m-zirconia, Ta-O pair ($\mathrm{Ta_{Zr}}$–$\mathrm{O_{i}}$), charge 0, spin 1/2, about C1 symmetry, nucleus: O with 3 Zr at 2.06 to 2.12 Å, 4.4 Å from the atom with the most spin
functional: DD-PBE0 on HSE06 geometries
remark: this charge is never the stable one
¹⁷O isotropic hyperfine coupling constant: -5.37 MHz
¹⁷O anisotropic hfi parameter (A∥ − a)/2: -3.14 MHz
¹⁷O quadrupole coupling constant: -0.79 MHz
net spin within the atom's Voronoi cell: 0.018 electrons

β-Ga2O3 (space group C2/m), F on O's site next to Li on Ga's site, charge +2, spin 3/2, on the Ga site with 4 O at a mean 1.84 Å and the O site with 4 Ga at a mean 2.01 Å, about Cs symmetry, nucleus: O with 1 Li at 1.88 Å and 2 Ga at 2.02 Å, with the most spin
functional: HSE06
remark: the ground state is unsure
local p-channel spin population (PAW-sphere projection): 0.727 electrons

molybdenum (Mo) (space group Im-3m), Y solute substituting for Mo at the 71° mixed dislocation with Burgers vector 1/2⟨111⟩, slip vector 1/2⟨111⟩ on (110), line sense along ⟨111⟩, one defect per 8.1 Å of dislocation length
functional: PBEsol
distance between Y and its closest neighboring atom at the core: 2.80 Å
Löwdin atomic charge of Y at the dislocation core: -0.33 e
separation between the most favourable binding site and the centre of the dislocation core: 2.2 Å
excess Voronoi cell volume at its preferred segregation site in the solute-free core: 12.4 %

ordered Hf$_{0.5}$Zr$_{0.5}$O$_2$ (space group Pc), Ga-N pair ($\mathrm{Ga_{Hf}}$–$\mathrm{N_{O}}$), polar orthorhombic phase, Hf and Zr in alternate (001) planes, charge +3, spin 1/2, on the O site with 1 Hf and 2 Zr at a mean 2.11 Å, about C1 symmetry, nucleus: O with 1 N at 1.30 Å, 1 Zr at 2.20 Å and 1 Hf at 2.42 Å, 1.3 Å from the atom with the most spin
functional: HSE06
local p-channel spin population (PAW-sphere projection): 0.207 electrons